Y impurity in the bcc-Mo Σ3(110) twist GB, area per solute atom of 0.84 nm² by RPBE (remark: the same calculation in r2SCAN missed its lab check) => E_seg,min (from a bulk Mo substitutional site, negative if bound) -0.06 eV
P21/c ZrO2 with 3.12% of the cations replaced by Mg and 6.25% by Ta, zero stress, one Zr29Ta2MgO64 special quasirandom structure (SQS) by HSE06 on r²SCAN+rVV10 geometries (remark: not checked against measurements) => energy relative to the polar orthorhombic Pca2_1 phase -60.8 meV per formula unit
clean RuO2(110), ordered monolayer of the sulfonic acid C6H6O3S (R-SO3H → RSO3* + H*, R = phenyl, H* on a surface anion), 2.55 × 10¹⁴ molecules/cm², 1 per cell by r²SCAN+rVV10 on rev-vdW-DF2 geometries (remark: not checked against measurements; r2SCAN+rVV10's magnetism here may be an artefact; without spin, though the layer may be magnetic) => ΔE_rxn per molecule (vs uncoated surface + gas, negative if favourable) -3.67 eV
Me-amd adsorbed on Ru(10-15) precovered with 17.7 Si per nm², 1.35 nm² cell, Me-amd: N,N'-dimethylacetamidinate by rev-vdW-DF2 (remark: this method missed its lab check on clean surfaces; the surface itself rearranges; the layer rearranges into a lower form than its reference; the layer is metastable) => formation energy taking CH4(g), NH3(g) and H2(g) as reference states 2.18 eV, coverage-induced change in adsorption energy from the clean surface (positive if weaker) 0.26 eV
BN (space group F-43m), S on N's site next to a vacancy of B, charge +1, spin 1/2, about Cs symmetry, nucleus: B with 4 N at 1.54 to 1.56 Å, 1.54 Å from the atom with the most spin, mean of 2 alike by hybrid DFT (HSE06) (remark: may be spin-contaminated; in a test radical the isotropic part was over 25% off the all-electron value) => a_iso(¹¹B) -18.3 MHz, b(¹¹B) (A∥ = a + 2b) 2.89 MHz
TiB2 (space group P6/mmm), dissolved Be, Δμ_i ≤ 0 and vacancy E_f ≥ 0 as the only bounds on the rich limits, no limits from other compounds by PBEsol on r²SCAN geometries (remark: the same calculation in r2SCAN missed its lab check; may not be converged with the cell's size; this route is in doubt) => equilibrium activation energy for diffusion by the Ti vacancy mechanism, relative to its most stable site (Ti-rich limit) 15.26 eV, B-rich equilibrium activation enthalpy of diffusion via V_Ti, with its most stable site as the zero of energy 7.15 eV
one HCl molecule on suspended graphene containing a single-ring six-atom hole by r²SCAN+rVV10 (remark: r2SCAN+rVV10 missed its lab check on the few such cases measured; one such state, which may not be the lowest) => energy change on dissociative chemisorption from the free gas -4.17 eV
reaction IrCl* → Ir* + Cl* on Al/Ir-terminated IrAl(110) precovered with 6.8 Al(CH3) per nm², slab cell with a surface area of 1.02 nm² by harmonic transition-state theory on r²SCAN+rVV10//rev-vdW-DF2 (remark: the same calculation in rev-vdW-DF2 missed its lab check on clean surfaces' barriers; only an estimate, as no saddle converged) => 200 °C forward rate constant, log10(k/s⁻¹) -10.9, 300 °C forward rate constant, log10(k/s⁻¹) -6.7, 400 °C forward rate constant, log10(k/s⁻¹) -3.8
rock-salt MgO, iron in an interstitial position (Fe_i), minimum-energy geometry along the jump path by DFT (r2SCAN) (remark: a rival form or path lies close; not checked against measurements) => charge-state +2 relaxation volume, Fermi level pinned to the valence band edge 25.4 Å3, relaxation volume for q = +2, E_F at the CBM 45.0 Å3
extra Ag atom in organosilicate glass (SiCOH) with one methyl group to each Si, net charge +1, mean of the cells by DD-PBE0 on r²SCAN geometries (remark: not checked against measurements; the glass is a bond-switching model; a lower path may be missing) => energy barrier to migrate 10 Å from the most stable site 0.67 eV
wurtzite AlN (space group P63mc), Ca on Al's site next to interstitial H, in its lowest form at each charge by hybrid DFT (HSE06) (remark: the pair may not be bound; not checked against measurements) => ε(0/-2) − E_VBM at ΔV/V = -1.5% (hydrostatic) 4.189 eV, ε(0/-2) − E_VBM at ΔV/V = +1.5% (hydrostatic) 4.135 eV, ε(0/-2) − E_VBM at -2% biaxial (001) strain 4.380 eV, ε(0/-2) − E_VBM at +2% biaxial (001) strain 3.925 eV, defect level E(0/-2) − E_v in the most stable orientation, uniaxially stressed along [100] to -1% strain 4.204 eV, defect level E(0/-2) − E_v in the most stable orientation, uniaxially stressed along [100] to +1% strain 4.114 eV
L12 ScIr3 (space group Pm-3m) by r²SCAN + SOC + Boltzmann transport (remark: the same calculation in r2SCAN missed its lab check) => phonon contribution to the electrical resistivity at 295 K 28.0 μΩ·cm, phonon contribution to the electrical resistivity at 373 K 35.2 μΩ·cm